Simulation summary

| compound | space group | case | measured | method | remark | result |
|---|---|---|---|---|---|---|
| delafossite CuLaO2 | - | As_Cu defect, site fraction 1/8 | - | v2-sregTM | doubtful: differences from other cells or methods may come from unequal k-meshes, smearings or other settings | largest local spin magnetic moment μ_spin 0.604 μB |
| tetragonal Cu3Pt(100) surface | I4/mmm | d_slab = 7.4 Å | bulk Cu3Pt (disordered fcc (A1), Fm-3m): band gap 0 eV (metallic, no gap) | HSE06 | - | calculated VBM–CBM gap 0.00 eV |
| monoclinic Ag2SO3 (silver(I) sulfite) | P21/c | (001) surface plane, d_slab = 9.4 Å | bulk Ag2SO3 (P21/c): optical gap 3.31 eV (powder, UV-vis diffuse reflectance) | r2SCAN | - | calculated E_g^dir 3.327 eV |
| MgCd2Zn4O7 | Cm | neutral O interstitial, 42-atom cell | - | PBEsol | - | calculated largest eigenvalue gap in the neighborhood of the Fermi level 0.791 eV; calculated occupied-unoccupied gap 0.791 eV |
| Zr8Zn4In3Ga | Immm | - | - | MACE-MPA-0 (machine-learned potential) | - | bulk modulus B_0 91 GPa |
| stannite-type HgCu2SiTe4 | - | Re_Hg defect, site fraction 1/5 | - | r2SCAN+D3(BJ) | doubtful: the moment doesn't fit the electron count, so bands are partly filled on this k-mesh | calculated occupied-unoccupied gap 0.000 eV |
| trigonal InNiRbCl6 | P312 | - | - | r2SCAN+rVV10 | doubtful | reciprocal of the direction-averaged inverse hole effective mass 3.749 m0 |
| tetragonal Pd4HfCa3 | P4/mmm | neutral C_i defect, 32-atom supercell, referenced to the pure elements | - | OFR2 | doubtful: it includes the strain energy of another functional's geometry | defect formation enthalpy ΔH_f 0.04 eV |
| NbMo2Pt4Al4 | Cm | neutral Mo vacancy (next to 6 Al and 6 Pt), 33-atom cell | - | r2SCAN | - | mean outward displacement of first-shell atoms from the defect site -0.021 Å; largest atomic shift in the host crystal 0.158 Å |
| WFePt2 | I4/mmm | (100) surface, 7.5 Å film | - | r2SCAN | - | WF 5.02 eV |
| triclinic AgPdF6 | P-1 | O_F defect (site 1 of 6), site fraction 1/36 | - | r2SCAN | doubtful: the average over energy may be far from the value at the Fermi level itself, and can even change the other way | DOS near E_F (about ±0.4 eV) 0.442 states/eV per atom |
| tetragonal ordered ScAs0.5Sb0.5 | P4/mmm | Se_As defect, site fraction 1/8 | - | MGGAC | - | DOS near E_F (about ±0.4 eV) 0.157 states/eV per atom |
| WMoRu5Co | Amm2 | neutral W-on-Co antisite, 32-atom cell | - | HSE06 | - | DOS near E_F (about ±0.4 eV) 0.614 states/eV per atom |
| orthorhombic ordered In0.625Ga0.375P0.75Sb0.25 | Fmm2 | neutral V_Sb defect, supercell of 32 atoms | - | PBEsol | doubtful: the moment doesn't fit the electron count, so bands are partly filled on this k-mesh | net spin magnetization integrated over the cell 0.771 μB; largest local spin magnetic moment μ_spin 0.094 μB |
| tetragonal Cu4Ni2Sc | I4/mmm | - | - | LDA | doubtful: it includes the strain energy of another functional's geometry | E_f -0.15 eV atom⁻¹ |
| hexagonal ZnAu3(11-20) surface | P-6m2 | d_slab = 8.7 Å | - | PBEsol | - | specific surface energy 1.06 J/m² |
| HfNb2MoC4 | C2/m | (010) surface, 7.9 Å film | - | PBEsol | - | WF 3.85 eV |
| Mg3Si2 | P4/mbm | As substituting for Si, 1 in 16 | - | WC | doubtful: it includes the strain energy of another functional's geometry | substitution energy E_sub -0.57 eV |
| trigonal Al6Pt2TiTa3 | P3m1 | - | - | PBEsol | - | reflectance at 589 nm 51.09 %; refractive index at 589 nm 3.641; optical extinction coefficient at a wavelength of 589 nm 2.870; refractive index at 193 nm 1.891; optical extinction coefficient at a wavelength of 193 nm 2.575 |
| orthorhombic HgCd2S2Te(100) surface | Imm2 | d_slab = 12.9 Å | - | PET-MAD-S 1.6 (machine-learned potential) | - | specific surface energy 0.30 J/m² |
| monoclinic Bi2Sb2Ga2Te9 | C2/m | freestanding sheet, 2-layer stack | - | HSE06 | - | calculated VBM–CBM gap 0.49 eV |
| monoclinic In3Cu(010) surface | P21/m | d_slab = 7.9 Å | - | BEEF-vdW | - | WF 4.04 eV |
| monoclinic NiTi5Zr2Si8 | Pm | neutral Ti_Si defect (site 8 of 8), supercell of 32 atoms | - | HISS | - | DOS near E_F (about ±0.4 eV) 0.409 states/eV per atom |
| rhombohedral Au2PdMg4(0001) surface | R-3m | d_slab = 7.3 Å | - | PBEsol | - | WF 3.47 eV |